spin-polarised G₀W₀@r2SCAN (with PBE+U's spin-orbit coupling added) predicts that rhombohedral KZnCrO3 (potassium zinc chromium oxide) [R3m] (start: r²SCAN) has a QP gap Eg (G0W0/r2SCAN, with spin-orbit interaction) of 3.70 eV, a CBM exchange splitting Δex (G₀W₀/r²SCAN + SOC) of 0.11 eV and an energy of the lowest unoccupied d level above the conduction band minimum (G0W0 on r2SCAN, with SOC) of 0.35 eV. spin-polarised G₀W₀@r2SCAN (with PBEsol+U's spin-orbit coupling added) gives ilmenite-type NiMnO3 (start: r²SCAN) a QP gap Eg (G0W0/r2SCAN, with spin-orbit interaction) of 2.44 eV, a CBM exchange splitting Δex (G₀W₀/r²SCAN + SOC) of 0.08 eV and an energy of the lowest unoccupied d level above the conduction band minimum (G0W0 on r2SCAN, with SOC) of 0.00 eV. spin-polarised G₀W₀@r2SCAN (with PBE+U's spin-orbit coupling added) gives Cs2KFeF6 double perovskite (start: r²SCAN) a QP gap Eg (G0W0/r2SCAN, with spin-orbit interaction) of 6.58 eV, a CBM exchange splitting Δex (G₀W₀/r²SCAN + SOC) of 2.19 eV and an energy of the lowest unoccupied d level above the conduction band minimum (G0W0 on r2SCAN, with SOC) of 0.00 eV. spin-polarised G₀W₀@r2SCAN (with PBEsol+U's spin-orbit coupling added) predicts that rhombohedral FeCrRh2O6 (iron chromium rhodium oxide) [R3] (start: r²SCAN) has a QP gap Eg (G0W0/r2SCAN, with spin-orbit interaction) of 1.62 eV, a CBM exchange splitting Δex (G₀W₀/r²SCAN + SOC) of 0.85 eV and an energy of the lowest unoccupied d level above the conduction band minimum (G0W0 on r2SCAN, with SOC) of 0.00 eV.